Calculated properties

ZrGeSi4N8 (Pm) was studied in GFN1-xTB (tight binding) (remark: doubtful: the cell and its end members may not have kept one structure), where its energy relative to the composition-weighted average of GeSi2N4 and ZrSi2N4 in their Pm forms equals -187.7 meV/atom.